Simulation summary

Crystal	Space group	Case	Theory	Remark	Result
lead-doped tetragonal HfO₂ (space group P42/nmc) with Pb on 3.12% of its cation sites and compensating vacancies on 1.56% of its O sites	-	zero external stress, random alloy modelled by one Hf₃₁PbO₆₃ SQS	r2SCAN+rVV10	the tetragonal cell is distorted, and is tetragonal only on average	crystal volume per cation-sublattice site 33.27 Å3
W	Im-3m	W vacancy	PBEsol + defect scattering theory	spin-orbit coupling would change it	residual resistivity per atomic percent in the dilute limit 10.1 μΩ cm per at.%
Si	-	iridium interstitial (Irᵢ), lowest-energy structure taken separately for each charge	DD-r2SCAN	-	relaxation volume in charge state 0 11.9 Å3; lower bound over defect orientations of the formation energy change per unit tensile biaxial strain in the (001) plane, defect charge 0 -106 meV/%; maximum dE_f/dε over defect orientations for biaxial tensile strain in the (001) plane, charge state 0 -65 meV/%; dE_f/dε for uniaxial stress ∥ [110] (ε > 0 in tension, q = 0, min. over orientations) -66 meV/%; maximum ∂E_form/∂ε over orientations, uniaxial tension along [110] with lateral relaxation, charge state 0 -14 meV/%
α-cristobalite SiO₂(101) (Si-H coverage 4.9 nm⁻²)	-	1.63 nm² supercell	HSE06-D3(BJ)//r2SCAN+rVV10	-	vacuum-aligned highest occupied level of the slab -8.93 eV; energy of the slab's lowest empty electronic level with the vacuum level at zero -0.38 eV
gaseous PBr⁺	-	doublet, cation of: phosphorus monobromide	ωB97X-D3(BJ)	-	Hirshfeld charge on P 0.62 e; Hirshfeld charge on Br 0.38 e; spin population (Hirshfeld) of the phosphorus atom 0.82; spin population (Hirshfeld) of the bromine atom 0.18
three-step thermal ALD of Mo₃Si with MoF₅, SiHCl₃ and H₂ pulses, in that order, on Si-terminated Mo₃Si(110)	-	doses: 10 Pa for 2 s then 100 Pa for 10 s then 100 Pa for 10 s, with 5 s purges	a mean-field microkinetic model on r2SCAN+rVV10//rev-vdW-DF2 (worse than guessing on published processes)	this model missed its lab check; growth from the precursor alone may be false; some by-products' volatility is assumed; saturation is unsure, as dense layers rebuild the surface; self-limited growth, off the film's composition; the outcome rests on a by-product's vapour pressure, which is very unsure	net Mo loading per cycle at T = 200 °C 1.7 atoms/nm²; net Si loading per cycle at T = 200 °C 0.078 atoms/nm²
wurtzite CdSe	P63mc	Ta on Cd's site, with the pure elements as reservoirs	DFT-HSE06	a hybrid suits this metal reservoir poorly; not checked against measurements	midgap formation energy 1.16 eV; ground-state defect charge for E_F − E_V = E_g/2 2 e; defect formation energy of the +3 charge state for E_F at the valence band edge -1.08 eV; defect formation energy of the +2 charge state for E_F at the valence band edge -0.43 eV; defect formation energy of the +1 charge state for E_F at the valence band edge 0.63 eV
gaseous Al(nPr)Cl	-	name: chloro(propyl)aluminium	binary-encounter-Bethe (BEB) theory on Hartree-Fock orbitals with an ωB97M-V threshold	not checked against measurements	total electron impact ionisation cross-section at 8 eV 0.113 Å²; total electron impact ionisation cross-section at 10 eV 0.515 Å²; total electron impact ionisation cross-section at 12 eV 0.940 Å²; total electron impact ionisation cross-section at 15 eV 2.49 Å²; total electron impact ionisation cross-section at 20 eV 5.93 Å²; total electron impact ionisation cross-section at 30 eV 10.5 Å²
gas-phase electron-impact dissociative ionization e + CoCl(CO)₂ → Co(CO)₂⁺ + Cl + 2e	-	-	ωB97M-V//ωB97X-D3(BJ)	not checked against measurements	0 K thermochemical limit for the reaction 10.61 eV
one Xe atom on free-standing pristine hexagonal bilayer SiO2	-	at the transition state for passing through	r2SCAN+rVV10	within the noise	imaginary frequency along the reaction coordinate with the sheet fixed 72 cm⁻¹
amorphous indium-gallium oxide (1:1 In:Ga)	-	metal atom (of those within 4 Å) whose 1s level changes most at an O vacancy (charge +2)	HSE06 on r2SCAN geometries	such values missed their lab check; a learned potential made the glass; some sites include a lasting rearrangement of the glass	mean abs(C_Q) of ⁷¹Ga for 6 sites with Ga as that atom 18.8 MHz; ⁷¹Ga QCC magnitude (C_Q), min. of 6 sites where the metal is Ga 8.0 MHz; ⁷¹Ga nuclear quadrupole coupling constant C_Q (largest absolute value, 6 sites with Ga in that position) 26.2 MHz; ⁷¹Ga NMR C_Q magnitude spread (1σ, 6 sites where that atom is Ga) 8.2 MHz
hydrogenated amorphous carbon (a-C:H) with 36% H (modelled as C96H54)	-	reaction C=C + HF → C(F)-CH of one molecule with one C=C bond, at one 1.34 Å bond picked for a low transition state, with the attacked C bonded to 3 C, and the double bond's other C to 1 H and 2 C at angles of 116° and 128° to the bond	r2SCAN+rVV10	this method missed its lab check on reaction energies; the glass is a bond-switching model	reaction energy relative to the gas-phase molecule and the pristine glass (negative = exothermic) -0.85 eV
polar Pca2_1 Hf₀.₅Zr₀.₅O₂(001) slab between the Ti faces of two TiN(111) electrodes shorted together	-	8 cation planes thick, ordered alloy, rock-salt TiN strained to fit the film, abrupt single-domain model, polarization counted from cubic fluorite, with 1 O removed for each outermost cation at its top interface, polarized toward the top interface, planes counted from the interface that the polarization points away from	r2SCAN+rVV10	not checked against measurements	mean net Bader charge on the cations of cation layer 1 2.18 e; mean net Bader charge on the cations of cation layer 2 2.67 e; mean net Bader charge on the cations of cation layer 3 2.67 e; mean net Bader charge on the cations of cation layer 4 2.67 e; mean net Bader charge on the cations of cation layer 5 2.67 e; mean net Bader charge on the cations of cation layer 6 2.66 e
inverse spinel Zn₂SnO₄	P4₁22	calcium substitutional on tin (CaSn), using elemental reference phases for the atomic chemical potentials	rev-vdW-DF2 with HSE06 band edges	not checked against measurements	midgap formation energy 0.88 eV; ground-state defect charge for E_F − E_V = E_g/2 -1 e
InGaZnO₄ in the amorphous phase	-	In atom (bonded to 5 O and 1 H; to 6 O without the defect; 2.23 Å from the defect) at an O vacancy holding one H (charge +1; as H on metal; the missing O was bonded to 2 In, 1 Ga and 1 Zn; nearest metals Ga at 2.0 Å, In at 2.3 Å, Zn at 2.3 Å, In at 2.4 Å and Zn at 3.3 Å)	DFT-r2SCAN	not checked against measurements; a learned potential made the glass; without the cell's charged background, about 0.2 eV higher per unit of positive charge; with the core hole its sign may differ	In 1s XPS binding energy shift (initial-state approximation) referenced to the mean of all In sites in the defect-free film 0.38 eV; initial-state chemical shift of the In 1s XPS binding energy from the same atom's defect-free value 0.37 eV
the reaction MoO2F2(g) + H2O(g) → Mo(s) + 3/2 O2(g) + 2 HF(g)	-	-	r2SCAN+rVV10//rev-vdW-DF2	this method missed its lab check, putting depositions too far uphill	reaction energy (electronic) 7.69 eV; free energy of reaction, ΔG_r, at 200 °C and a partial pressure of 1 bar for each gas 6.71 eV; free energy of reaction, ΔG_r, at 300 °C and a partial pressure of 1 bar for each gas 6.52 eV; free energy of reaction, ΔG_r, at 400 °C and a partial pressure of 1 bar for each gas 6.34 eV